Calculated properties

## tetragonal FrAuCl₃ (I4/mmm), Ni incorporated on the Au sublattice (Ni_Au) (4-fold site), 1 in 8
r2SCAN+rVV10 results
theoretical E_gap (HOMO-LUMO): 0.134 eV

## beta-KP₂SbSe₆ (P2₁), Sr incorporated on the K sublattice (Sr_K), 1 in 4
PBE0 results
theoretical E_gap (HOMO-LUMO): 1.558 eV
total magnetic moment per cell: 1 μ_B
largest single-site spin moment (m_max): 0.342 μ_B

## SrB6 (Pm-3m), K substituting for Sr, 1 in 8
r2SCAN meta-GGA results
theoretical E_gap (HOMO-LUMO): 0.000 eV

## cubic Sr₂ZrMnO₆ (Fm3̄m), F incorporated on the O sublattice (F_O), 1 in 24
r2SCAN0 results
remark: not the ground state
theoretical E_gap (HOMO-LUMO): 2.897 eV
total magnetic moment per cell: 13 μ_B
largest single-site spin moment (m_max): 3.491 μ_B

## trigonal Mo₂STe₃ (P3m1)
HSE06 hybrid DFT results
theoretical E_gap (HOMO-LUMO): 0.044 eV

## MnSn2O2Cl2, S substituting for Cl in a sheet, 1 in 10
HSE06 hybrid DFT results
remark: not the ground state
theoretical E_gap (HOMO-LUMO): 0.645 eV
total magnetic moment per cell: 24 μ_B
largest single-site spin moment (m_max): 4.559 μ_B

## SiC (P3m1), Ni substituting for Si (site 5 of 5), 1 in 35
HSE06 hybrid DFT results
theoretical E_gap (HOMO-LUMO): 0.000 eV
total magnetic moment per cell: 2 μ_B
largest single-site spin moment (m_max): 1.342 μ_B

## Rh2O3(II)-type aluminium oxide, vanadium incorporated on the Al sublattice, 1 in 16
r2SCAN meta-GGA results
theoretical E_gap (HOMO-LUMO): 1.073 eV